Simulation summary

In2Ga13Al9N15P9 [P31m], close pair; r2SCAN meta-GGA; lattice constant a: 5.922 Å; lattice constant c: 22.87 Å; shortest distance between the two In atoms: 3.419 Å
NbMo [Pm-3m, no. 221], Hf_{Nb}, doped with 25% hafnium; r2SCAN meta-GGA; lattice constant a: 3.237 Å; mean distance from the doped site to its 8 nearest neighbours: 2.803 Å; change in volume per atom: 1.632 %
WPt12 [Im-3, no. 204]; r2SCAN meta-GGA; lattice constant a: 7.437 Å
TiTa2V3C3 [P3m1, no. 156], Mn_{V} (site 1 of 3), 1 of 12 replaced; r2SCAN meta-GGA; lattice constant a: 2.994 Å; lattice constant c: 14.12 Å; mean distance from the doped site to its 3 nearest neighbours: 2.044 Å; change in volume per atom: -0.065 %
TaP [I41md, no. 109]; r2SCAN meta-GGA; lattice constant a: 3.322 Å; lattice constant c: 11.42 Å [measured: a = 3.319, c = 11.341 Å (NbAs type)]
V2P [Pnma]; r2SCAN meta-GGA; lattice constant a: 6.133 Å; lattice constant b: 3.262 Å; lattice constant c: 7.522 Å
Mg2Rh5GaB2 [P4/mbm, no. 127], Sn_{Ga}, 1 of 4 replaced; r2SCAN meta-GGA; lattice constant a: 9.393 Å; lattice constant c: 2.919 Å; mean distance from the doped site to its 8 nearest neighbours: 2.635 Å; change in volume per atom: 1.563 %
Ba2Cu2HfS5 [C2/m, no. 12]; r2SCAN meta-GGA; lattice constant a: 13.67 Å; lattice constant b: 3.940 Å; lattice constant c: 9.188 Å; density: 5.533 g/cm³; mean distance to the nearest neighbour: 2.483 Å; β of the conventional cell: 116.1 °